When the band of the O-H stretch of OH bonded to Hf and Zr (one mode per cell) at the reacting site after the step Zr-O-H* + HfCl4 → Zr-O-HfCl3* + HCl (earlier: ZrCl4 binds at O-H and loses Cl as HCl, then H2O replaces the grafted group's Cl with OH, releasing HCl (three times)) on α-cristobalite SiO2(101) surface with 4.9 single silanol groups per nm² (lateral cell size 1.6 nm²) is calculated with DFT (PBEsol) (remark: not checked against measurements; the product may have lower forms; rough, from few k-points), the infrared intensity (per cell, summed over both in-plane directions) is 120 km/mol.